Computed values

## cubic K₃TeF (Pm3̄m)
PBEsol+D3(BJ) results
mean electron mass: 0.27 electron masses

## wurtzite LiBr (P63mc)
r²SCAN results
hole mass (harmonic mean over directions): 1.160 m_e

## cubic CrGa (P2₁3)
GGA-PBEsol results
remark: not the ground state; doubtful
energy of formation: 0.2 eV per atom

## tetragonal Fr₂NaLiSe₂ (P4̄m2)
GGA-PBEsol results
lowest optical phonon at the zone centre (negative if imaginary): 39.75 cm⁻¹
mean electronic relative permittivity: 4.753
long-wavelength refractive index (mean over directions): 2.180

## monoclinic TaW₅ (C2/m)
vdW-DF3-opt2 results
volume: 16 Å³ per atom

## trigonal Ti₂W₇ (P3̄m1), +3.6% [11̄00] uniaxial strain, lateral dimensions fixed
r²SCAN results
calculated band gap: 0.0 eV

## W3Pd2 (I4/mmm), +3% biaxial strain in the (110) plane, other dimensions held
HSE results
calculated band gap: 0.0 eV

## tetragonal Nb₂Mo₅ (I4/mmm)
GGA-PBEsol results
density of states within about 0.2 eV of the Fermi level: 0.535 states/eV per atom